Within r²SCAN+rVV10, the polar orthorhombic Pca21 phase of ZrO2 in which aluminum replaces 12.5% of the cations, filling consecutive cation planes normal to c one at a time, and 3.12% of the oxygen atoms are removed for charge balance (stress: 0, cell: Zr28Al4O62, polarization reversal path: lowest found without constraints, formula units switched: 32) (remark: the polar phase is strongly distorted) is found to have a transition-state cell volume normalised by the number of cation sites of 32.90 Å3 and a theoretical energy gap (at the transition state) of 4.3 eV.
Mg on In's site next to a vacancy of In in bixbyite In2O3 (Ia-3) (on the In site with 6 O neighbours at a mean 2.18 Å and the In site with 6 O neighbours at a mean 2.19 Å, net spin 4 μB at charge +2 and 3 μB at charge +1) was studied in DD-r²SCAN (remark: the same atoms are lower as another defect; such values missed their lab check), where its Franck–Condon relaxation energy in charge state +2 after a vertical transition from charge state +1 equals 1.03 eV, its HR factor, q = +2, starting at the q = +1 geometry equals 33, its energy of the effective phonon mode at charge +2, 1D configuration coordinate for the +2/+1 transition equals 27 meV, its Franck–Condon relaxation energy in charge state +1 after a vertical transition from charge state +2 equals 1.15 eV, its HR factor, q = +1, starting at the q = +2 geometry equals 34 and its energy of the effective phonon mode at charge +1, 1D configuration coordinate for the +2/+1 transition equals 30 meV.
Sr,Nb-codoped polar orthorhombic Hf0.5Zr0.5O2 (Pca2₁) with 6.25% Sr and 12.5% Nb on the cation sites (stress-free, single Hf13Zr13Nb4Sr2O64 special quasirandom structure, collective polarization reversal through the Pbcm intermediate with oxygen crossing the cation planes) was studied in HSE06 on r²SCAN+rVV10 geometries, where its theoretical energy gap (at the transition state) equals 4.2 eV.
the aqueous cleavage of the Si-Ge bond of Si(OH)2-Ge on an edge of a ten-atom cage cut from silicon and capped with H, as on a (100) face, with Si elsewhere (a cluster model of SiGe) by F⁻ (associative pathway, 3 additional explicit waters, etchant concentration 1 mol/L) was studied in PBE0-D3(BJ)/SMD//B3LYP-D4 (remark: this method missed its lab check; the change with temperature is unreliable; ωB97M-V's barriers for Ge and SiGe are far above those from measured etch rates), where its common logarithm of the transition-state theory (TST) rate per bond per second in 1 molar etchant at 80 °C equals 4.9.
Within PBEsol at r²SCAN's lattice, a carbon dopant on an oxygen site next to a gallium dopant on a zirconium site in monoclinic ZrO2 (charge +1, at a 3-fold site of O, C1 symmetry, local vibrational mode: the 2nd highest of 2, an asymmetric O-C-O stretch) (remark: its lab check passed, but had no case like this; the structure may be metastable in r2SCAN) is found to have a harmonic frequency of 906 cm⁻¹.
a single Cu atom adsorbed on the Pt(111) surface at 1/4 ML N coverage was studied in GGA-PBEsol (remark: the same calculation in r2SCAN+rVV10 missed its lab check on metal adatoms; the added element's arrangement is assumed), where its adatom binding energy relative to the free atom (negative = bound) equals -3.219 eV.
Within r²SCAN, a silicon vacancy in zircon-type ZrSiO4 (total magnetization (μB): 1 for q = -3, 0 for q = -4) (remark: one charge is never the lowest (negative U); such values missed their lab check) is found to have a Franck–Condon relaxation energy in charge state -3 after a vertical transition from charge state -4 of 0.98 eV, a HR factor, q = -3, starting at the q = -4 geometry of 25, an energy of the effective phonon mode at charge -3, 1D configuration coordinate for the -3/-4 transition of 31 meV, a Franck–Condon relaxation energy in charge state -4 after a vertical transition from charge state -3 of 1.50 eV, a HR factor, q = -4, starting at the q = -3 geometry of 38 and an energy of the effective phonon mode at charge -4, 1D configuration coordinate for the -3/-4 transition of 35 meV.
Within LAK on r²SCAN geometries, an In atom (bonded to 6 O; 3.73 Å from the defect) at an O vacancy holding one H (charge -1; as H on metal; the missing O was bonded to 3 In and 1 Ga; nearest metals Ga at 1.9 Å, In at 2.4 Å, In at 2.6 Å, In at 2.7 Å and In at 3.1 Å) in amorphous InGaO_x (In/Ga = 1/1) (remark: such values missed their lab check, which had only other elements; a learned potential made the glass; it may ionize in a larger cell; metals trap two of the electrons, and in HSE06 such forms are almost never as stable as charge +1; includes a lasting rearrangement of the glass) is found to have a QCC C_Q for In-115 of 233 MHz.
Within DD-PBE0 on HSE06 geometries, substitutional gold next to substitutional bismuth in Si (charge +1, spin 3/2, about C3v symmetry, nucleus: Si with 4 Si at 2.34 to 2.36 Å, 3.91 Å from the atom with the most spin, mean of 6 alike) (remark: the ground state is unsure; the isotropic part lacks core polarization) is found to have a ²⁹Si Fermi contact term of -2.23 MHz and a b(²⁹Si) (A∥ = a + 2b) of -1.29 MHz.
gaseous Sc(OH)(OiPr)2 (name: hydroxodiisopropoxoscandium) was studied in binary-encounter-Bethe (BEB) theory on G0W0 levels//ωB97X-D3(BJ) (remark: not checked against measurements), where its total electron-impact ionization cross section Q_ion(10 eV) equals 0.0303 Å², its total electron-impact ionization cross section Q_ion(12 eV) equals 0.893 Å², its total electron-impact ionization cross section Q_ion(15 eV) equals 3.51 Å², its total electron-impact ionization cross section Q_ion(20 eV) equals 9.48 Å², its total electron-impact ionization cross section Q_ion(30 eV) equals 18.0 Å² and its total electron-impact ionization cross section Q_ion(50 eV) equals 25.4 Å².
Within optB88-vdW//rev-vdW-DF2, the surface reaction SiH2Cl2(ads) → SiH2Cl(ads) + Cl(ads) on Ni/Si-terminated NiSi(111) initially covered with CO at 8.6 per nm² (A = 1.16 nm²) (remark: the same calculation in rev-vdW-DF2 missed its lab check on clean surfaces' barriers; the surface itself rearranges; the layer rearranges into a higher form than its reference, and a lower one may exist; the barrier may be too high, as the path starts above the reactants' lowest state) is found to have a reverse activation energy relative to the separately adsorbed products of 3.45 eV.
H2O2 on anatase TiO2(101) fluorinated to 5.2 nm⁻² terminal F plus 5.2 nm⁻² bridging F (molecularly adsorbed at 0.86 per nm²) was studied in HSE06-D3//r²SCAN+rVV10 (remark: not checked against measurements), where its adsorption energy, negative when adsorption is favourable equals -0.23 eV.